- orthorhombic CdBe4SSe4 (Imm2, no. 44): PBEsol long-wavelength index of refraction (isotropic average) 2.509
- rhombohedral SrKSCl (R3m, no. 160): PBEsol long-wavelength index of refraction (isotropic average) 1.831, extraordinary minus ordinary refractive index -0.093